Computed values

HSE06 predicts that RbAsCl6 (space group R-3, #148) has a calculated band gap E_g of 2.3 eV.
HSE06 gives LiTa(BO3)2 (space group R-3) a calculated band gap E_g of 5.8 eV.
HSE06 gives Li2BaSrN2 (space group P-3m1) a calculated band gap E_g of 1.6 eV.
HSE06+D3 predicts that BiSI (space group P3m1, #156) has a calculated band gap E_g of 2.4 eV. Experiment gives BiSI (Pnma) an optical gap of 1.56 eV (light polarised E parallel to c).
r2SCAN gives BeMgSrSb2 (space group P3m1, #156) a calculated band gap E_g of 1.0 eV.
r2SCAN predicts that In5CuSe8 (space group P-4, #81) has a calculated band gap E_g of 0.4 eV. In experiments on In5CuSe8 (phase not stated), the band gap is 1.15 eV.
r2SCAN gives LiRh2B2 (space group I41/amd) a calculated band gap E_g of 0.0 eV.
r²SCAN+rVV10 predicts that Cs3H3S2 (space group C2/m, #12) has a calculated band gap E_g of 3.1 eV.
r²SCAN+rVV10 gives PdLiCsBr6 (space group F-43m, #216) a calculated band gap E_g of 0.0 eV.
HSE06 gives SnSr3Cl8 (space group I4/mmm, #139) a calculated band gap E_g of 4.7 eV.
r²SCAN+rVV10 predicts that Hf2PdSe6 (space group C2/m, #12) has a calculated band gap E_g of 0.0 eV.
HSE06 predicts that ReTlO4 (space group I41/amd, #141) has a calculated band gap E_g of 4.3 eV.